First-principles data

## amorphous indium gallium zinc oxide with an atomic ratio of In:Ga:Zn = 1:4:1, O atom (neighbours Ga at 1.94 Å (which has 5 O), In at 2.13 Å (5 O), Ga at 2.15 Å (5 O), In at 2.18 Å (6 O); 2.41 Å from the defect) at an O vacancy holding one H (charge +1; as H on metal; the missing O was bonded to 1 In, 2 Ga and 1 Zn; nearest metals Ga at 1.8 Å, Zn at 2.1 Å, Ga at 2.3 Å, In at 2.4 Å and Ga at 3.5 Å)
LAK ΔSCF on r2SCAN geometries results
remark: not checked against measurements; a learned potential made the glass; without the cell's charged background, about 0.2 eV higher per unit of positive charge
O 1s XPS binding energy shift vs. the mean over O atoms in the defect-free film: 0.31 eV

## amorphous InZnO_x (In/Zn = 1/2), O atom (neighbours Zn at 1.99 Å (which has 4 O), In at 2.09 Å (6 O), In at 2.11 Å (5 O), In at 2.43 Å (6 O)), pristine, quenched model 7
r2SCAN ΔSCF results
remark: not checked against measurements; a learned potential made the glass
O 1s XPS binding energy shift vs. the mean over O atoms in the defect-free film: -0.18 eV

## film of Hf0.5Zr0.5O2 on SiO2-covered Si(001), O atom (bonded to 1 Hf at 2.01 Å and 2 Zr at 2.18 to 2.20 Å; 2.7 Å from the defect's centre; 1.9 Å into the amorphous Hf0.5Zr0.5O2 from the SiO2/Hf0.5Zr0.5O2 interface nearest the channel's lower face) at an O vacancy (charge 0; 2.8 Å into the amorphous Hf0.5Zr0.5O2 from the SiO2/Hf0.5Zr0.5O2 interface nearest the channel's lower face) in a stack
r2SCAN ΔSCF on HSE06 geometries results
remark: atoms' shifts narrowly missed their lab check; one small model of the interface; a final state kept from drawing electrons into an empty level
O 1s core-level shift relative to the same atom in the defect-free structure: -0.05 eV

## F-covered Si(100)-p(2×1) with all dimers doubly occupied (one F per dimer Si), O atom (in O2Ru; bonded to Ru) of reacted RuO4 (split into O2Ru (on Si) and 2 × O (on Si)), adsorbed at a surface density of 0.85 × 10¹⁴ per cm²
r2SCAN ΔSCF on r2SCAN+rVV10 geometries results
remark: not checked against measurements; other products may be lower; less sure, as electrons probably drifted into a level that the hole pulls down
O 1s binding energy shift relative to O bonded to Ru in gas-phase RuO4: -2.83 eV
O 1s core-level shift minus its initial-state part, relative to O bonded to Ru in gas-phase RuO4: -3.42 eV